Calculated properties

Compound, Theory, Remark, Result, lab value
Fm-3m ThP(100)/Pnma LaInO3(001) interface, r2SCAN+rVV10 with HSE06 band edges, this method failed a lab check: a barrier's change between two metals on one substrate, electron barrier height 0.88 eV; hole barrier height 3.47 eV, -
W/GaAs(001), r2SCAN with HSE06 band edges, this method failed a lab check: a barrier's change between two contacts on one III–V crystal; this method failed a lab check: a barrier's change between two nitrides or other such compounds on Si or Ge, electron barrier height 0.71 eV; hole barrier height 0.51 eV, W on GaAs: Schottky barrier for electrons 0.8 eV (photoelectric response)
Zr0.6La0.4O1.8/4H-SiC heterojunction, r2SCAN with hybrid band edges, a learned potential made the glass; this method failed a lab check: barrier for electrons, conduction band offset (Zr0.6La0.4O1.8 minus 4H-SiC) 0.223 eV, -
Ru(0001) on top of LaAlO3(11−20), r2SCAN+rVV10 with HSE06 band edges, -, electron barrier height 1.79 eV, -
YGe/Si(001), r2SCAN with HSE06 band edges, -, electron barrier height 0.28 eV; hole barrier height 0.84 eV, -
NbO/AlN(10-10), r2SCAN with HSE06 band edges, this method failed its lab check, electron barrier height 2.48 eV; hole barrier height 3.13 eV, -
ScCu/AlSb(001), r2SCAN with HSE06 band edges, this method failed its lab check, electron barrier height 0.49 eV; hole barrier height 1.08 eV, -
CoAl/Ge(001), r2SCAN with HSE06 band edges, this method failed its lab check, electron barrier height 0.66 eV; hole barrier height 0.00 eV, -
Zn(0001) on top of polar orthorhombic hafnia-type ZrO2(100), r2SCAN+rVV10 with HSE06 band edges, -, electron barrier height 0.99 eV, -
P63/mmc Nd(0001) on Pnma YCuS2(100), r2SCAN+rVV10 with HSE06 band edges, this method failed a lab check: a barrier's change between two metals on one substrate; 4f levels left out, electron barrier height 0.41 eV; hole barrier height 2.24 eV, -
Fm-3m NbN(100)/R-3c CaCO3(21-34) interface, r2SCAN+rVV10 with HSE06 band edges, this method failed a lab check: a barrier's change between two metals on one substrate, electron barrier height 2.01 eV; hole barrier height 5.12 eV, -
P4_2/n Zr3Ge(110)/R3m MoS2(0001) interface, r2SCAN+rVV10 with HSE06 band edges, this method failed a lab check: a barrier's change between two metals on one substrate, electron barrier height 0.59 eV; hole barrier height 0.82 eV, -
P6/mmm CoSn(10-10) on I-42d AgGaSe2(110), r2SCAN+rVV10 with HSE06 band edges, this method failed a lab check: a barrier's change between two metals on one substrate, electron barrier height 0.35 eV; hole barrier height 1.04 eV, -
P6_3mc MoN(11-20)/C2/c Ta2O5(100) interface, r2SCAN+rVV10 with HSE06 band edges, this method failed a lab check: a barrier's change between two metals on one substrate, electron barrier height 1.09 eV; hole barrier height 3.60 eV, -
P6_3/mmc Cr2AlC(0001)/Fm-3m HfO2(111) interface, r2SCAN+rVV10 with HSE06 band edges, this method failed a lab check: a barrier's change between two metals on one substrate, electron barrier height 1.64 eV; hole barrier height 3.79 eV, -
I4/mcm W5Si3(110) on Immm K2PtS2(001), r2SCAN+rVV10 with HSE06 band edges, this method failed a lab check: a barrier's change between two metals on one substrate, electron barrier height 0.52 eV; hole barrier height 1.89 eV, -
Ag on AlGaSb2(110), r2SCAN with HSE06 band edges, this method failed a lab check: a barrier's change between two contacts on one III–V crystal; this method failed a lab check: a barrier's change between two nitrides or other such compounds on Si or Ge, electron barrier height 0.51 eV; hole barrier height 0.33 eV, -
P4/mmm TiAl(110)/Pm-3m LaAlO3(110) interface, r2SCAN+rVV10 with HSE06 band edges, this method failed a lab check: a barrier's change between two metals on one substrate, electron barrier height 0.95 eV; hole barrier height 3.92 eV, -
HfB2/Ga2AsSb(001), r2SCAN with HSE06 band edges, this method failed a lab check: a barrier's change between two contacts on one III–V crystal; this method failed a lab check: a barrier's change between two nitrides or other such compounds on Si or Ge, electron barrier height 0.15 eV; hole barrier height 0.27 eV, -
I4/mcm CoSn2(101)/P-3m1 AgScSe2(10-10) interface, r2SCAN+rVV10 with HSE06 band edges, this method failed a lab check: a barrier's change between two metals on one substrate, electron barrier height 0.42 eV; hole barrier height 0.93 eV, -
monolayer PtSe2 on Ti(0001), r2SCAN+rVV10 with HSE06 band edges, "the sheet didn't stay whole; this method failed a lab check: a barrier's change between two contacts, against spectra", electron barrier height 1.733 eV; hole barrier height 0.008 eV, -
Pm-3m ThRh3(100)/I4mm BaSrTi2O6(110) [perovskite (100)] interface, r2SCAN+rVV10 with HSE06 band edges, this method failed a lab check: a barrier's change between two metals on one substrate, electron barrier height 0.23 eV; hole barrier height 3.07 eV, -
RuGa/α-Ga2O3(11-20), r2SCAN with HSE06 band edges, this method failed its lab check, electron barrier height 0.55 eV; hole barrier height 4.07 eV, -
Pm-3m LaMg(100)/P4mm PbTiO3(100) interface, r2SCAN+rVV10 with HSE06 band edges, this method failed a lab check: a barrier's change between two metals on one substrate, electron barrier height 0.18 eV; hole barrier height 2.68 eV, -